Relaxed structures from a DFT study of Ca on Al's site next to Li on Al's site in AlN (P63mc)

They can include metastable forms and reference structures, such as a clean host or a free molecule. Learned potentials proposed many of the starting structures, and made any amorphous part.

A periodic cell (Al148CaLiN150, net moment 1 μB), relaxed in DD-r2SCAN (23.6% exact exchange):
300
Lattice="15.468 0 0 -7.734 13.3956 0 0 0 14.8518" pbc="T T T"
Al 0.017 1.792 0.001
Al 3.104 1.789 -0.001
Al 6.192 1.779 0.002
Al 9.258 1.788 0.014
Al -1.553 4.457 0.003
Al 1.549 4.468 -0.001
Al 4.643 4.466 0.002
Al 7.74 4.459 0.001
Al 10.828 4.454 0.002
Al -3.105 7.136 -0.001
Al 9.276 7.145 0
Al -6.173 12.512 0
N 3.924 10.359 1.626
N 3.239 11.568 1.627
N 9.155 1.838 1.844
N 12.571 1.872 1.825
N 6.312 12.592 1.833
N 0.083 1.827 1.886
N 3.119 1.798 1.888
N 6.168 1.782 1.891
N -1.536 4.485 1.89
N 1.568 4.488 1.889
N 4.646 4.486 1.894
N 7.726 4.478 1.89
N 10.827 4.461 1.892
N -3.11 7.143 1.893
N -0.032 7.108 1.888
N 3.104 7.194 1.884
N 6.179 7.163 1.889
N 9.27 7.156 1.897
N 1.361 9.696 1.871
N -4.642 9.833 1.883
N -1.595 9.817 1.889
N 7.749 9.851 1.886
N -6.138 12.512 1.891
N -3.068 12.506 1.89
N 0.064 12.483 1.884
Ca 10.916 0.522 2.345
Al 1.58 0.906 2.474
Al 4.643 0.895 2.48
Al 7.726 0.908 2.477
Al 14.004 0.923 2.462
Al 9.28 3.546 2.473
Al 0.011 3.591 2.47
Al 3.101 3.579 2.473
Al 6.19 3.568 2.473
Al 12.394 3.559 2.472
Al -1.57 6.234 2.481
Al 7.75 6.224 2.479
Al 10.821 6.236 2.477
Al 1.537 6.26 2.469
Al 4.625 6.262 2.484
Al -3.121 8.924 2.479
Al -0.119 8.858 2.497
Al 2.923 8.946 2.495
Al 9.318 8.941 2.476
Al 1.463 11.407 2.502
Al -4.617 11.617 2.477
Al -1.537 11.604 2.47
Al 7.75 11.675 2.472
Al 6.463 8.805 2.584
Li 4.97 11.62 2.681
N 1.562 0.9 4.368
N 4.645 0.893 4.37
N 7.731 0.887 4.371
N 13.941 0.907 4.374
N 0.006 3.586 4.366
N 3.099 3.579 4.365
N 6.187 3.575 4.366
N 9.276 3.572 4.372
N 12.373 3.572 4.373
N -1.559 6.251 4.373
N 1.546 6.263 4.361
N 4.636 6.26 4.368
N 7.721 6.262 4.365
N 10.815 6.251 4.369
N -3.108 8.928 4.369
N -0.024 8.918 4.384
N 3.084 8.94 4.358
N 6.174 8.943 4.365
N 9.267 8.937 4.364
N -4.63 11.609 4.367
N -1.536 11.606 4.362
N 1.558 11.593 4.359
N 7.743 11.623 4.371
N 4.645 11.622 4.534
N 10.829 0.863 4.573
Al 0.009 1.795 4.949
Al 1.549 4.47 4.947
Al -6.177 12.514 4.949
Al 3.101 1.792 4.952
Al 6.193 1.785 4.954
Al 9.293 1.777 4.968
Al 12.375 1.777 4.969
Al -1.553 4.458 4.951
Al 4.642 4.464 4.952
Al 7.737 4.46 4.953
Al 10.826 4.454 4.951
Al -3.104 7.139 4.955
Al -0.013 7.131 4.961
Al 3.088 7.148 4.956
Al 6.176 7.131 4.977
Al 9.277 7.146 4.956
Al -4.645 9.829 4.957
Al -1.564 9.823 4.96
Al 1.527 9.813 4.978
Al 4.619 9.862 4.979
Al 7.744 9.861 4.975
Al -3.085 12.505 4.95
Al 0.008 12.507 4.954
Al 3.114 12.483 5.049
Al 6.181 12.521 4.975
N 0.016 1.796 6.842
N 3.102 1.792 6.842
N 6.186 1.788 6.845
N -1.545 4.468 6.844
N 1.552 4.47 6.837
N 4.643 4.471 6.842
N 7.73 4.474 6.845
N 10.824 4.466 6.847
N -3.1 7.145 6.844
N -0.005 7.138 6.846
N 3.091 7.143 6.842
N 6.186 7.146 6.849
N 9.275 7.148 6.844
N -4.647 9.824 6.844
N -1.557 9.822 6.846
N 7.73 9.824 6.848
N -6.175 12.506 6.84
N -3.09 12.503 6.84
N 0 12.498 6.846
N 9.257 1.8 6.87
N 12.396 1.798 6.871
N 1.537 9.814 6.856
N 4.64 9.795 6.87
N 3.073 12.477 6.927
N 6.21 12.517 6.881
Al 1.554 0.898 7.422
Al 4.643 0.895 7.425
Al 7.732 0.895 7.434
Al 10.826 0.901 7.396
Al 13.935 0.909 7.434
Al 0.003 3.577 7.421
Al 3.095 3.575 7.425
Al 6.188 3.573 7.427
Al 9.276 3.575 7.435
Al 12.376 3.574 7.432
Al -1.554 6.247 7.426
Al 1.543 6.248 7.427
Al 10.823 6.248 7.427
Al 4.637 6.251 7.433
Al 7.734 6.251 7.436
Al -3.103 8.928 7.43
Al -0.015 8.921 7.428
Al 3.089 8.923 7.44
Al 6.189 8.927 7.443
Al 9.279 8.93 7.435
Al -4.636 11.612 7.426
Al -1.549 11.61 7.427
Al 4.651 11.605 7.415
Al 7.748 11.618 7.431
Al 1.533 11.601 7.459
N 1.555 0.895 9.311
N 4.643 0.892 9.316
N 7.731 0.89 9.327
N 10.827 0.898 9.309
N 13.931 0.908 9.32
N 0.004 3.579 9.311
N 3.096 3.575 9.316
N 6.187 3.574 9.318
N 9.277 3.575 9.328
N 12.372 3.578 9.324
N -1.554 6.25 9.315
N 1.544 6.25 9.315
N 4.642 6.252 9.322
N 7.731 6.252 9.325
N 10.821 6.253 9.316
N -3.102 8.928 9.318
N -0.014 8.922 9.314
N 3.085 8.922 9.324
N 6.193 8.925 9.327
N 9.278 8.929 9.323
N -4.635 11.608 9.315
N -1.552 11.606 9.314
N 1.532 11.599 9.341
N 4.649 11.604 9.325
N 7.754 11.602 9.314
Al 0.01 1.794 9.894
Al 3.098 1.788 9.899
Al 6.187 1.787 9.901
Al 9.287 1.783 9.9
Al 12.371 1.786 9.894
Al -1.547 4.463 9.897
Al 1.547 4.464 9.902
Al 4.642 4.463 9.904
Al 7.733 4.464 9.907
Al 10.826 4.467 9.9
Al -3.1 7.141 9.9
Al -0.008 7.135 9.897
Al 3.089 7.135 9.9
Al 6.187 7.143 9.912
Al 9.279 7.143 9.907
Al -4.644 9.825 9.903
Al -1.557 9.821 9.897
Al 1.532 9.81 9.893
Al 4.639 9.816 9.884
Al 7.736 9.825 9.907
Al -6.177 12.507 9.898
Al -3.093 12.503 9.901
Al -0.012 12.502 9.902
Al 3.091 12.51 9.875
Al 6.208 12.512 9.863
N 6.224 12.517 11.736
N 0.017 1.797 11.778
N 3.102 1.79 11.788
N 6.189 1.788 11.79
N 9.289 1.777 11.804
N 12.368 1.779 11.794
N -1.545 4.461 11.784
N 1.55 4.466 11.792
N 4.643 4.466 11.795
N 7.731 4.466 11.796
N 10.825 4.467 11.786
N -3.101 7.14 11.79
N -0.008 7.132 11.785
N 3.089 7.132 11.788
N 6.184 7.148 11.809
N 9.276 7.144 11.798
N -4.648 9.824 11.794
N -1.56 9.821 11.786
N 1.527 9.804 11.774
N 4.635 9.809 11.775
N 7.727 9.822 11.801
N -6.174 12.508 11.784
N -3.091 12.503 11.791
N -0.013 12.498 11.785
N 3.087 12.5 11.786
Al 13.939 0.898 12.348
Al 3.075 8.92 12.338
Al 1.528 11.59 12.325
Al 4.683 11.624 12.262
Al 1.554 0.898 12.372
Al 4.644 0.894 12.375
Al 7.732 0.889 12.369
Al 10.833 0.887 12.395
Al 0.001 3.573 12.376
Al 3.095 3.572 12.376
Al 6.188 3.569 12.38
Al 9.283 3.571 12.371
Al 12.373 3.572 12.364
Al -1.557 6.241 12.372
Al 1.539 6.247 12.375
Al 4.636 6.247 12.377
Al 7.734 6.248 12.382
Al 10.823 6.246 12.379
Al -3.104 8.924 12.373
Al -0.022 8.915 12.361
Al 6.18 8.935 12.375
Al 9.277 8.93 12.379
Al -4.637 11.613 12.376
Al -1.552 11.604 12.377
Al 7.746 11.621 12.363
N 4.73 11.633 14.111
N 7.728 0.876 14.249
N 13.957 0.905 14.215
N 12.369 3.578 14.242
N -0.04 8.905 14.244
N 3.066 8.929 14.227
N 1.531 11.566 14.219
N 7.762 11.613 14.246
N 1.564 0.898 14.26
N 4.646 0.892 14.263
N 0.004 3.582 14.265
N 3.099 3.578 14.268
N 6.189 3.571 14.272
N 9.283 3.571 14.252
N -1.564 6.243 14.26
N 10.815 6.248 14.27
N 1.542 6.257 14.269
N 4.636 6.258 14.272
N 7.723 6.258 14.275
N -3.111 8.922 14.262
N 9.267 8.932 14.272
N 6.15 8.956 14.307
N -4.629 11.61 14.265
N -1.542 11.6 14.271
N 10.841 0.83 14.351
Al 3.15 12.371 14.639
Al 4.588 9.906 14.702
Al 12.437 1.8 14.85
Al -0.023 7.127 14.847
Al 3.087 7.154 14.835
Al 6.176 7.153 14.838
Al -4.646 9.828 14.842
Al -1.568 9.812 14.846
Al 1.493 9.782 14.83
Al 7.73 9.849 14.834
Al -3.085 12.505 14.849
Al 0.014 12.494 14.832
Al 6.225 12.533 14.85

A periodic cell (Al148CaLiN150, charge -2, net moment 1 μB), relaxed in DD-r2SCAN (23.6% exact exchange):
300
Lattice="15.468 0 0 -7.734 13.3956 0 0 0 14.8518" pbc="T T T"
Al 0.003 1.785 0.005
Al 3.101 1.782 0.012
Al 12.374 1.787 0.002
Al -1.547 4.469 0.005
Al 1.548 4.467 0.004
Al 4.64 4.465 -0.001
Al 7.734 4.464 0.001
Al 10.826 4.468 0
Al 3.092 7.146 -0.001
Al 6.186 7.145 0.001
Al 9.281 7.145 0.002
Al -3.095 7.152 0.008
Al -0.001 7.154 0.012
Al -4.637 9.827 0.005
Al -1.548 9.82 0.037
Al 4.638 9.825 0.001
Al 7.734 9.825 0.002
Al -6.182 12.499 0.008
Al -3.098 12.505 0.037
Al 6.188 12.502 0
Al 0.003 12.505 0.096
N 0 1.789 1.893
N 3.081 1.814 1.899
N 6.166 1.814 1.859
N 9.322 1.835 1.856
N 12.384 1.793 1.89
N -1.545 4.465 1.893
N 1.547 4.466 1.892
N 4.636 4.476 1.886
N 7.733 4.471 1.892
N 10.832 4.472 1.885
N -3.112 7.116 1.89
N 0.017 7.121 1.899
N 3.1 7.137 1.886
N 6.186 7.145 1.891
N 9.274 7.143 1.892
N -1.552 9.673 1.851
N -4.653 9.817 1.893
N 1.559 9.792 1.859
N 4.644 9.821 1.892
N 7.728 9.82 1.892
N -6.222 12.502 1.89
N 3.156 12.515 1.856
N 6.195 12.505 1.885
N -3.227 12.575 1.851
N 0.132 12.58 1.949
Li -1.588 11.587 2.335
Al 7.751 0.957 2.438
Al 1.61 11.594 2.438
Al 1.553 0.889 2.47
Al 4.641 0.874 2.46
Al 10.823 0.892 2.46
Al 13.923 0.892 2.473
Al 0.001 3.574 2.473
Al 3.094 3.579 2.476
Al 6.181 3.575 2.475
Al 9.289 3.585 2.479
Al 12.373 3.576 2.473
Al 1.552 6.249 2.476
Al 10.823 6.248 2.476
Al -1.548 6.26 2.47
Al 4.64 6.252 2.476
Al 7.731 6.252 2.478
Al -3.081 8.928 2.459
Al -0.017 8.942 2.46
Al 3.092 8.925 2.475
Al 6.186 8.929 2.478
Al 9.281 8.932 2.477
Al -4.637 11.623 2.459
Al 4.655 11.611 2.479
Al 7.728 11.608 2.476
N 7.73 1.193 4.272
N 1.804 11.458 4.272
N 1.542 0.897 4.37
N 4.638 0.905 4.377
N 10.828 0.894 4.361
N 13.925 0.897 4.369
N 0 3.573 4.367
N 3.087 3.582 4.372
N 6.156 3.634 4.366
N 9.308 3.627 4.369
N 12.379 3.575 4.369
N -1.546 6.246 4.37
N 1.551 6.242 4.372
N 10.818 6.245 4.369
N 4.641 6.253 4.368
N 7.73 6.259 4.368
N -3.145 8.865 4.364
N 0.008 8.924 4.377
N 3.13 8.874 4.366
N 6.191 8.925 4.368
N 9.267 8.924 4.37
N -1.941 11.383 4.355
N -4.723 11.599 4.364
N 4.7 11.607 4.369
N 7.723 11.606 4.369
Ca -0.097 12.448 4.685
Al -0.002 1.79 4.949
Al 3.091 1.797 4.946
Al 6.182 1.849 4.938
Al 9.282 1.833 4.936
Al 12.369 1.784 4.944
Al -1.545 4.463 4.949
Al 7.733 4.469 4.942
Al 0.007 7.138 4.946
Al 6.185 7.144 4.95
Al 9.277 7.143 4.949
Al -4.651 9.819 4.942
Al 1.598 9.789 4.938
Al 4.642 9.822 4.942
Al 7.73 9.823 4.949
Al 3.134 12.482 4.936
Al 1.543 4.464 4.953
Al 4.627 4.483 4.957
Al 10.837 4.475 4.957
Al -3.11 7.113 4.951
Al 3.101 7.125 4.957
Al -1.598 9.695 4.965
Al -6.223 12.506 4.951
Al -3.231 12.524 4.965
Al 6.2 12.507 4.957
N -0.004 1.789 6.843
N 3.086 1.791 6.843
N 6.179 1.799 6.843
N 9.281 1.792 6.84
N 12.373 1.786 6.84
N -1.547 4.462 6.843
N 1.542 4.464 6.846
N 7.732 4.468 6.841
N 10.83 4.466 6.85
N -3.098 7.133 6.847
N 0 7.137 6.843
N 6.185 7.144 6.844
N 9.279 7.143 6.844
N -4.645 9.822 6.843
N 1.553 9.811 6.843
N 4.641 9.822 6.841
N 7.731 9.824 6.844
N -6.2 12.506 6.847
N 3.098 12.502 6.84
N 6.188 12.506 6.85
N 4.633 4.47 6.851
N 3.094 7.137 6.851
N -1.553 9.797 6.856
N -3.12 12.512 6.856
N -0.021 12.491 6.995
Al 1.543 0.895 7.425
Al 4.641 0.9 7.426
Al 7.728 0.882 7.424
Al 10.819 0.889 7.416
Al 13.917 0.895 7.425
Al -0.003 3.572 7.428
Al 3.09 3.573 7.428
Al 6.185 3.574 7.425
Al 9.278 3.569 7.423
Al 12.373 3.569 7.425
Al -1.548 6.249 7.425
Al 1.545 6.249 7.428
Al 10.823 6.248 7.43
Al 4.639 6.252 7.432
Al 7.732 6.25 7.423
Al -3.102 8.921 7.432
Al 0.005 8.929 7.426
Al 3.093 8.929 7.425
Al 6.184 8.931 7.423
Al 9.278 8.93 7.423
Al -4.653 11.608 7.432
Al -1.56 11.603 7.443
Al 1.533 11.611 7.424
Al 4.635 11.61 7.423
Al 7.728 11.609 7.43
N 1.543 0.894 9.316
N 4.637 0.895 9.32
N 7.731 0.914 9.328
N 10.826 0.893 9.315
N 13.921 0.895 9.317
N -0.002 3.572 9.319
N 3.09 3.573 9.318
N 6.183 3.578 9.318
N 9.28 3.576 9.316
N 12.375 3.572 9.317
N -1.549 6.249 9.316
N 1.545 6.249 9.318
N 4.64 6.252 9.321
N 7.732 6.253 9.315
N 10.824 6.251 9.319
N -3.102 8.923 9.32
N -0.001 8.928 9.32
N 3.096 8.925 9.318
N 6.187 8.929 9.315
N 9.276 8.929 9.314
N -4.652 11.608 9.32
N -1.576 11.594 9.335
N 1.562 11.598 9.328
N 4.643 11.609 9.316
N 7.731 11.608 9.319
Al -0.002 1.786 9.904
Al 3.092 1.786 9.901
Al 6.187 1.788 9.904
Al 9.276 1.787 9.901
Al 12.37 1.785 9.898
Al -1.548 4.465 9.904
Al 1.545 4.465 9.904
Al 4.638 4.465 9.902
Al 7.732 4.465 9.898
Al 10.826 4.464 9.9
Al -3.096 7.142 9.904
Al -0.002 7.145 9.901
Al 3.092 7.144 9.902
Al 6.186 7.145 9.902
Al 9.278 7.145 9.902
Al -4.644 9.822 9.902
Al -1.553 9.82 9.91
Al 1.548 9.824 9.904
Al 4.639 9.823 9.898
Al 7.732 9.823 9.902
Al -6.192 12.504 9.904
Al -3.1 12.5 9.91
Al -0.007 12.5 9.859
Al 3.091 12.5 9.901
Al 6.185 12.503 9.9
N 0 1.787 11.793
N 3.088 1.788 11.787
N 6.185 1.789 11.79
N 9.281 1.788 11.791
N 12.377 1.788 11.787
N -1.547 4.466 11.793
N 1.545 4.465 11.793
N 4.637 4.466 11.79
N 7.732 4.469 11.786
N 10.829 4.466 11.788
N -3.094 7.142 11.789
N -0.002 7.14 11.787
N 3.092 7.142 11.79
N 6.187 7.145 11.791
N 9.279 7.145 11.79
N -4.646 9.821 11.785
N -1.55 9.822 11.794
N 1.547 9.821 11.79
N 4.642 9.822 11.786
N 7.732 9.823 11.79
N -6.191 12.505 11.789
N -3.097 12.502 11.794
N -0.004 12.501 11.768
N 3.095 12.503 11.791
N 6.188 12.504 11.788
Al 1.549 0.893 12.382
Al 4.638 0.891 12.377
Al 7.731 0.881 12.378
Al 10.827 0.894 12.371
Al 13.92 0.893 12.377
Al -0.001 3.573 12.381
Al 3.093 3.57 12.379
Al 6.187 3.572 12.374
Al 9.279 3.573 12.372
Al 12.373 3.573 12.377
Al -1.547 6.255 12.382
Al 1.543 6.253 12.379
Al 4.638 6.251 12.376
Al 7.733 6.251 12.378
Al 10.827 6.253 12.378
Al -3.095 8.933 12.38
Al -0.003 8.931 12.377
Al 3.092 8.932 12.374
Al 6.186 8.931 12.378
Al 9.281 8.932 12.38
Al -4.64 11.608 12.38
Al -1.541 11.614 12.398
Al 1.534 11.614 12.378
Al 4.639 11.609 12.372
Al 7.734 11.61 12.378
N 4.635 0.902 14.247
N 0.004 8.923 14.247
N 1.547 0.894 14.269
N 7.734 0.895 14.264
N 10.835 0.899 14.251
N 13.923 0.895 14.265
N -0.001 3.573 14.269
N 3.092 3.574 14.265
N 6.187 3.582 14.257
N 9.281 3.583 14.254
N 12.376 3.574 14.265
N -1.547 6.253 14.269
N 1.546 6.251 14.265
N 4.641 6.252 14.263
N 7.733 6.253 14.267
N 10.825 6.252 14.263
N -3.106 8.927 14.253
N 3.101 8.927 14.257
N 6.187 8.93 14.266
N 9.276 8.929 14.267
N -4.651 11.602 14.253
N -1.539 11.615 14.284
N 1.548 11.611 14.264
N 4.649 11.606 14.254
N 7.733 11.608 14.263
Al 6.18 1.785 14.839
Al 9.284 1.79 14.839
Al 1.541 9.819 14.839
Al 3.098 12.505 14.839

A periodic cell (Al148CaLiN150, charge -3), relaxed in DD-r2SCAN (23.6% exact exchange):
300
Lattice="15.468 0 0 -7.734 13.3956 0 0 0 14.8518" pbc="T T T"
Al -0.015 1.782 0.004
Al 3.092 1.789 0.004
Al 6.199 1.782 0.004
Al 9.273 1.865 0.002
Al 12.38 1.864 0.002
Al -1.541 4.483 0.009
Al 1.546 4.464 0.005
Al 4.639 4.464 0.005
Al 7.725 4.484 0.009
Al -3.094 7.146 0
Al -0.005 7.137 0.006
Al 6.189 7.137 0.006
Al 9.278 7.146 0
Al 3.092 7.153 0.005
Al -4.642 9.827 0
Al -6.176 12.509 0.003
Al -3.108 12.509 0.003
Ca 3.092 12.625 0.227
N 9.168 1.85 1.83
N 12.484 1.85 1.83
N 0.024 1.78 1.892
N 3.092 1.787 1.893
N 6.161 1.78 1.892
N -1.534 4.491 1.895
N 1.548 4.465 1.895
N 4.636 4.465 1.895
N 7.719 4.491 1.895
N 10.826 4.474 1.88
N -3.096 7.149 1.892
N -0.004 7.137 1.896
N 3.092 7.144 1.898
N 6.188 7.137 1.896
N 9.28 7.149 1.892
N -4.642 9.825 1.893
N -1.554 9.821 1.894
N 1.523 9.792 1.892
N 4.662 9.792 1.892
N 7.739 9.821 1.894
N -6.179 12.502 1.895
N -3.105 12.502 1.895
N -0.014 12.491 1.888
N 6.199 12.491 1.888
Al 1.547 0.893 2.477
Al 4.638 0.893 2.477
Al 7.764 0.9 2.459
Al 13.888 0.9 2.459
Al 9.278 3.542 2.458
Al 12.375 3.542 2.458
Al -0.01 3.564 2.468
Al 3.092 3.57 2.475
Al 6.195 3.564 2.468
Al 10.826 6.241 2.47
Al -1.55 6.251 2.48
Al 1.545 6.252 2.476
Al 4.639 6.252 2.476
Al 7.734 6.251 2.48
Al -3.096 8.93 2.475
Al -0.008 8.92 2.48
Al 3.092 8.949 2.475
Al 6.192 8.919 2.48
Al 9.28 8.93 2.476
Al -4.642 11.609 2.48
Al -1.55 11.615 2.477
Al 7.734 11.615 2.477
N 3.092 12.376 2.453
Li 10.826 0.968 2.582
Al 1.502 11.568 2.57
Al 4.682 11.568 2.57
N 1.553 0.892 4.37
N 4.631 0.892 4.37
N 7.718 0.888 4.368
N 13.934 0.888 4.368
N 0.003 3.573 4.365
N 3.092 3.572 4.368
N 6.181 3.573 4.365
N 9.27 3.587 4.363
N 12.383 3.587 4.363
N 1.545 6.248 4.369
N 4.639 6.248 4.369
N -1.55 6.253 4.371
N 7.734 6.253 4.371
N 10.826 6.253 4.364
N -3.099 8.928 4.368
N -0.016 8.909 4.374
N 3.092 8.928 4.377
N 6.2 8.909 4.374
N 9.283 8.928 4.368
N 1.44 11.548 4.447
N 4.744 11.548 4.447
N -4.642 11.606 4.371
N -1.573 11.606 4.371
N 7.758 11.606 4.371
N 10.826 0.942 4.589
Al 3.092 12.51 4.599
Al -0.005 1.783 4.941
Al 6.189 1.783 4.941
Al 9.285 1.783 4.946
Al 12.367 1.783 4.946
Al -1.552 4.462 4.941
Al 1.544 4.463 4.948
Al 4.641 4.463 4.948
Al 7.736 4.462 4.941
Al 10.826 4.451 4.933
Al -3.097 7.141 4.948
Al 3.092 7.145 4.949
Al 9.282 7.141 4.948
Al -1.549 9.823 4.95
Al 7.733 9.823 4.95
Al 3.092 1.786 4.952
Al -0.006 7.136 4.954
Al 6.191 7.136 4.954
Al -4.642 9.822 4.951
Al 1.531 9.803 4.982
Al 4.653 9.803 4.982
Al -6.183 12.503 4.952
Al -3.101 12.503 4.952
Al -0.025 12.507 4.975
Al 6.21 12.507 4.975
N 0.014 1.791 6.835
N 3.092 1.789 6.843
N 6.17 1.791 6.835
N -1.54 4.474 6.836
N 1.548 4.466 6.84
N 4.636 4.466 6.84
N 7.724 4.474 6.836
N 10.826 4.47 6.831
N -3.096 7.146 6.841
N -0.002 7.139 6.845
N 3.092 7.135 6.841
N 6.187 7.139 6.845
N 9.28 7.146 6.841
N -4.642 9.823 6.844
N -1.553 9.82 6.843
N 7.737 9.82 6.843
N -6.182 12.503 6.845
N -3.102 12.503 6.845
N 3.092 12.462 6.794
N 9.238 1.808 6.857
N 12.415 1.808 6.857
N 1.539 9.794 6.864
N 4.646 9.794 6.864
N -0.024 12.507 6.861
N 6.208 12.507 6.861
Al 10.826 0.863 7.276
Al 1.546 0.894 7.424
Al 4.638 0.894 7.424
Al 7.724 0.899 7.42
Al 13.929 0.899 7.42
Al -0.002 3.572 7.418
Al 3.092 3.573 7.425
Al 6.186 3.572 7.418
Al 9.276 3.574 7.413
Al 12.376 3.574 7.413
Al -1.549 6.25 7.423
Al 7.733 6.25 7.423
Al 10.826 6.247 7.419
Al 1.546 6.25 7.426
Al 4.639 6.25 7.426
Al -3.095 8.929 7.427
Al -0.006 8.926 7.432
Al 3.092 8.924 7.432
Al 6.19 8.926 7.432
Al 9.28 8.929 7.427
Al -4.642 11.609 7.429
Al -1.551 11.609 7.43
Al 1.567 11.618 7.38
Al 4.617 11.618 7.38
Al 7.736 11.609 7.43
N 1.549 0.895 9.314
N 4.635 0.895 9.314
N 7.716 0.896 9.303
N 10.826 0.894 9.251
N 13.936 0.896 9.303
N 0.002 3.576 9.309
N 3.092 3.574 9.317
N 6.182 3.575 9.309
N 9.277 3.591 9.3
N 12.375 3.591 9.3
N -1.548 6.256 9.313
N 1.546 6.251 9.317
N 4.638 6.251 9.317
N 7.732 6.256 9.313
N 10.826 6.259 9.31
N -3.097 8.931 9.318
N -0.01 8.927 9.318
N 3.092 8.922 9.315
N 6.194 8.927 9.318
N 9.281 8.931 9.318
N -4.642 11.609 9.318
N -1.559 11.604 9.315
N 1.542 11.608 9.297
N 4.643 11.608 9.297
N 7.743 11.604 9.315
Al 9.286 1.784 9.846
Al 12.366 1.784 9.846
Al -0.003 1.788 9.899
Al 3.092 1.787 9.902
Al 6.187 1.788 9.899
Al -1.549 4.466 9.894
Al 1.544 4.466 9.902
Al 4.641 4.466 9.902
Al 7.733 4.466 9.894
Al 10.826 4.466 9.89
Al -3.095 7.144 9.9
Al -0.002 7.146 9.903
Al 3.092 7.147 9.907
Al 6.186 7.146 9.903
Al 9.279 7.144 9.9
Al -4.642 9.825 9.904
Al -1.548 9.825 9.905
Al 1.547 9.831 9.887
Al 4.638 9.831 9.887
Al 7.733 9.825 9.905
Al -6.189 12.505 9.902
Al -3.094 12.505 9.902
Al 0.002 12.504 9.879
Al 3.092 12.516 9.876
Al 6.183 12.504 9.879
N 9.258 1.806 11.725
N 12.395 1.806 11.725
N 0.007 1.794 11.784
N 3.092 1.79 11.791
N 6.177 1.794 11.784
N -1.538 4.475 11.777
N 1.547 4.468 11.792
N 4.637 4.468 11.792
N 7.723 4.475 11.777
N 10.826 4.475 11.774
N -3.094 7.148 11.789
N 0 7.144 11.789
N 3.092 7.142 11.795
N 6.184 7.144 11.789
N 9.279 7.148 11.789
N -4.642 9.826 11.793
N -1.55 9.825 11.793
N 1.546 9.813 11.767
N 4.639 9.813 11.767
N 7.734 9.825 11.793
N -6.184 12.507 11.788
N -3.1 12.507 11.788
N -0.016 12.51 11.757
N 3.092 12.518 11.791
N 6.201 12.51 11.757
Al 10.826 0.949 12.348
Al 1.542 0.897 12.378
Al 4.642 0.897 12.378
Al 7.743 0.896 12.355
Al 13.909 0.896 12.355
Al -0.005 3.574 12.378
Al 3.092 3.574 12.379
Al 6.19 3.574 12.378
Al 9.278 3.574 12.362
Al 12.375 3.574 12.362
Al -1.546 6.252 12.378
Al 1.545 6.255 12.381
Al 4.639 6.255 12.381
Al 7.731 6.252 12.378
Al 10.826 6.25 12.377
Al -3.093 8.933 12.381
Al 0.005 8.935 12.379
Al 3.092 8.943 12.374
Al 6.18 8.935 12.379
Al 9.277 8.933 12.381
Al -4.642 11.614 12.379
Al -1.544 11.618 12.377
Al 1.531 11.61 12.379
Al 4.653 11.61 12.379
Al 7.728 11.618 12.377
N 10.826 1.217 14.14
N 7.726 0.893 14.238
N 13.926 0.893 14.238
N 9.249 3.653 14.235
N 12.403 3.653 14.235
N 1.356 11.506 14.199
N 4.828 11.506 14.199
N 1.55 0.899 14.266
N 4.634 0.899 14.266
N 0.004 3.577 14.268
N 3.092 3.574 14.268
N 6.181 3.577 14.268
N 1.548 6.249 14.272
N 4.637 6.249 14.272
N -1.544 6.263 14.264
N 7.729 6.263 14.264
N 10.826 6.27 14.263
N -3.1 8.932 14.269
N -0.026 8.894 14.264
N 3.092 8.93 14.268
N 6.211 8.894 14.264
N 9.284 8.932 14.269
N -4.642 11.611 14.267
N -1.599 11.609 14.263
N 7.784 11.609 14.263
Al 10.826 4.469 14.839
Al -1.548 9.826 14.848
Al 1.513 9.816 14.846
Al 4.672 9.816 14.847
Al 7.733 9.826 14.848
Al -0.035 12.491 14.839
Al 6.219 12.491 14.839
